| compound | symmetry | method | result |
|---|---|---|---|
| TMS–N(CC(F)(F)F)CC(F)(F)F (220 °C) | - | B3LYP-D3(BJ) | transition-structure energy on the oxide substrate 0.88 eV; ΔE_r on the oxide surface -0.76 eV |
| N2OTi2 | Iba2 | r²SCAN | formation energy -2.14 eV atom⁻¹ |